Calculated properties

| compound | symmetry | system | functional | remark | result |
|---|---|---|---|---|---|
| Ge$_5$Te$_6$ | No. 12 | - | r2SCAN | - | bulk modulus 27 GPa |
| Mg3Pd4Bi | R-3m | wavelength: 633, thickness: 10 | PBEsol | - | least plasma energy over polarisations 4.40 eV; ratio of the second-greatest to the greatest of the three principal plasma energies 1; reflectance at 633 nm 60 %; plasmonic quality −ε1/ε2 at 633 nm 0.59; lightness L* 78; redness a* 4 |
| Bi$_{16}$O$_{25}$ | No. 121 | - | r2SCAN | - | formation energy -1.2 eV per atom |
| IrAl$_6$O$_{12}$ | No. 148 | temperature: 300, mass of: Al, mass: 114.8 | Boltzmann equation in r²SCAN, with Al's mass set to 114.8 | without scattering by spins | mean lattice thermal conductivity at 300 K by the Boltzmann equation in r2SCAN, with one element's mass changed 8.17 W/(m K); lattice thermal conductivity in its best direction at 300 K by the Boltzmann equation in r2SCAN, with one element's mass changed 8.30 W/(m K); lattice thermal conductivity in its worst direction at 300 K by the Boltzmann equation in r2SCAN, with one element's mass changed 8.10 W/(m K); ratio of the best direction's lattice thermal conductivity to the worst's at 300 K by the Boltzmann equation in r2SCAN, with one element's mass changed 1.02; mean lattice thermal conductivity with one isotope of each element at 300 K by the Boltzmann equation in r2SCAN, with one element's mass changed 8.17 W/(m K); lattice thermal conductivity along a at 300 K by the Boltzmann equation in r2SCAN, with one element's mass changed 8.10 W/(m K) |
| InNi$_2$SbO$_6$ | No. 146 | - | r²SCAN+U | - | theoretical least direct gap 2.08 eV |
| ZrCr2 | Cmcm | - | r²SCAN, with independent particles | - | film's extinction coefficient k at 193 nm 2.22; film's refractive index n at 193 nm 1.04 |
| ZnMg$_2$O$_3$ | No. 164 | - | HSE06 | - | lattice thermal conductivity along a at 300 K by the Boltzmann equation in HSE06 13.74 W/(m K); lattice thermal conductivity along b at 300 K by the Boltzmann equation in HSE06 13.74 W/(m K); lattice thermal conductivity along c at 300 K by the Boltzmann equation in HSE06 8.75 W/(m K); free path beyond which half of the heat is carried at 300 K by the Boltzmann equation in HSE06 12.9 nm; mean lattice thermal conductivity with one isotope of each element at 300 K by the Boltzmann equation in HSE06 12.52 W/(m K); share of the heat-carrying phonons' scattering that is by four-phonon collisions at 300 K by the Boltzmann equation in HSE06 9.0 % |
| CdAg$_2$SiS$_4$ | No. 82 | temperature: 300 | HSE06 | - | lattice thermal conductivity in its best direction at 300 K by the Boltzmann equation in HSE06 0.80 W/(m K); mean lattice thermal conductivity with one isotope of each element at 300 K by the Boltzmann equation in HSE06 0.77 W/(m K); share of the heat-carrying phonons' scattering that is by four-phonon collisions at 300 K by the Boltzmann equation in HSE06 29.0 %; free path beyond which half of the heat is carried at 300 K by the Boltzmann equation in HSE06 21.8 nm; lattice thermal conductivity along a at 300 K by the Boltzmann equation in HSE06 0.80 W/(m K); lattice thermal conductivity along b at 300 K by the Boltzmann equation in HSE06 0.80 W/(m K) |